Computed values

formula & space group & case & functional & remark & result \\
\hline
BeWO4 & I41/amd & - & DFT (PBE) & - & bulk modulus 258 GPa \\
CuCl2 & Pca21 & - & r²SCAN+rVV10 & - & net moment 0.00 μB per atom \\
BeSiF6 & R-3 & - & r2SCAN meta-GGA & - & calculated band gap 9.66 eV \\
Ti3SbH3 & Pm-3n & - & r2SCAN meta-GGA & metallic, and in good metals electrons carry most of the heat & Debye mean of the sound speeds 4.19 km/s; highest sound speed in any direction 6.86 km/s; lowest sound speed in any direction 3.51 km/s; acoustic impedance of a polycrystal 37.6 MRayl; least lattice thermal conductivity at 300 K by Cahill's model 1.30 W/(m K) \\
LaMnSiO & P4/nmm & - & r2SCAN meta-GGA & - & largest atomic moment 3.24 μB; magnetisation 0.00 T; size of the spin polarisation at Fermi level 0.0 %; lead of parallel spins over the best other order -22 meV per magnetic atom \\
MgIn2S4 & Imma & - & DFT (PBE) & - & energy of formation -0.83 eV per atom \\
MgHgF4 & Cmmm & - & HSE06 hybrid DFT & - & calculated least direct gap 4.43 eV \\
SrPt2Si2 & P4/nmm & NSP calculation & r2SCAN meta-GGA & - & energy of formation -0.97 eV per atom \\
RbNiCrF6 & F-43m & - & DFT (PBE) & - & density 4.02 g/cm³; cohesive energy 4.19 eV/atom \\
NbRuAs & F-43m & - & DFT (PBEsol) & - & volume 17.1 Å³ per atom \\
K2TaCl7 & C2/c & - & r²SCAN+rVV10 & - & volume 29.1 Å³ per atom \\
MnCrTi2O6 & P1 & - & r²SCAN+U & - & density 4.59 g/cm³; energy above competing phases 46 meV/atom \\
beta-Co2As2O7 & C2/m & - & PBEsol+DMFT at 600 K & - & magnetic ions' share of the states at the poorer edge of the gap by DMFT, taken as 0 if there is no gap or a wide band sets it 0.0 %; mean lasting moment of the Co atoms by DMFT 2.9 μB \\
RbNb2O4 & Cmm2 & - & r2SCAN meta-GGA & - & density 5.22 g/cm³; cohesive energy 6.14 eV/atom; states at Fermi level 0.335 per eV per atom \\
BaMnBeAs2 & P4/nmm & - & r²SCAN+rVV10 & - & energy of formation -0.88 eV per atom \\
Mn3Zn2 & I4/mmm & - & r2SCAN meta-GGA & - & energy of formation -0.10 eV per atom \\